crystal, case, method, remark, "energy required for removal at the least strongly held site found, any ligands being taken from the surface [eV]"
"F-covered Al(110) at a coverage of 26.7 F atoms/nm², starting from the clean surface", "removal of one surface atom as AlF3(g), 0.90 nm² supercell", r2SCAN+rVV10, "not checked against measurements; a rebuilt layer, which a real surface needn't reach; an upper bound", 4.44
"monolayer MoS2, after replacing 5.7 S per nm² by F", "removal of one surface atom as SF4(g), 1.40 nm² cell", r2SCAN+rVV10, "not checked against measurements; a rebuilt layer, which a real surface needn't reach; an upper bound", 13.59
"β-Si3N4(0001) with 6.0 OH and 6.0 NH per nm², after replacing 6.0 OH per nm² by Cl", "removal of one surface atom as SiCl4(g), 1.50 nm² supercell", HSE06//r2SCAN+rVV10, not checked against measurements; an upper bound; the starting surface has a lower form, 7.38
"O-covered Cu(111) at a coverage of 1.5 O atoms/nm², starting from the clean surface", "removal of one surface atom as CuO(g), 0.66 nm² supercell", rev-vdW-DF2//r2SCAN+rVV10, not checked against measurements; an upper bound, 5.65
Si(100)-(2×1) passivated with one H per dimer atom (two per dimer), "removal of one surface atom as SiH(g), 1.18 nm² supercell", r2SCAN+rVV10, not checked against measurements; an upper bound, 6.92
"S-covered Mo(100) at a coverage of 1.3 S atoms/nm², starting from the clean surface", "removal of one surface atom as Mo(g), 0.79 nm² supercell", RPBE//r2SCAN+rVV10, "not checked against measurements; a rebuilt layer, which a real surface needn't reach; an upper bound; r2SCAN+rVV10's magnetism here may be an artefact", 5.89
"Br-covered Ag(100) at a coverage of 3.0 Br atoms/nm², starting from the clean surface", "removal of one surface atom as AgBr(g), 1.33 nm² supercell", RPBE//r2SCAN+rVV10, not checked against measurements; an upper bound, 1.99
"Si0.5Ge0.5(100)(2×1) with one H per dimer atom, after H-to-I exchange of 6.5 H/nm²", "removal of one surface atom as SiI4(g), 1.23 nm² supercell", r2SCAN+rVV10, not checked against measurements; an upper bound; one random arrangement of the alloy, 4.49
"F-covered W(110) at a coverage of 10.6 F atoms/nm², starting from the clean surface", "removal of one surface atom as WF6(g), 0.85 nm² supercell", r2SCAN+rVV10, not checked against measurements; an upper bound, 6.81
"H-covered Ni(111) at a coverage of 1.6 H atoms/nm², starting from the clean surface", "removal of one surface atom as Ni(g), 0.62 nm² supercell", RPBE//r2SCAN+rVV10, not checked against measurements; an upper bound; its electronic state is in doubt, 5.21
structurally rearranged OH-functionalized amorphous Al2O3 surface following OH-to-F ligand exchange at 5.4 nm⁻², "removal of one surface atom as AlF3(g), 1.11 nm² supercell", HSE06//r2SCAN+rVV10, "not checked against measurements; a rebuilt layer, which a real surface needn't reach; an upper bound; one patch of a glass that a learned potential made", 3.19
"initially bare Au(100), after adsorbing 17.8 Br per nm²", "removal of one surface atom as AuBr2(g), 1.34 nm² cell", rev-vdW-DF2//r2SCAN+rVV10, "not checked against measurements; a rebuilt layer, which a real surface needn't reach; an upper bound", 0.94
"HBr adsorbed on clean Ge(100)-p(2×2) with tilted dimers, 3.1 molecules nm⁻²", "removal of one surface atom as GeBr(g), 1.28 nm² supercell", HSE06//r2SCAN+rVV10, not checked against measurements; an upper bound, 4.85
pristine rutile TiO2(110) after substitution of 2 Cl for each of 3.5 O/nm², "removal of one surface atom as TiCl4(g), 1.15 nm² supercell", rev-vdW-DF2//r2SCAN+rVV10, not checked against measurements; an upper bound; sensitive to the slab's thickness, 2.66
4.5 HCl/nm² adsorbed on hydroxylated monoclinic ZrO2(-111) with an initial bridging-OH coverage of 4.5 nm⁻², "removal of one surface atom as ZrCl4(g), 1.33 nm² supercell", RPBE//r2SCAN+rVV10, "not checked against measurements; a rebuilt layer, which a real surface needn't reach; an upper bound", 3.43
originally adsorbate-free amorphous InGaZnO4 following an uptake of 12.0 HBr per nm², "removal of one surface atom as GaBr3(g), 1.16 nm² supercell", RPBE//r2SCAN+rVV10, "not checked against measurements; a rebuilt layer, which a real surface needn't reach; an upper bound; one patch of a glass that a learned potential made", 0.12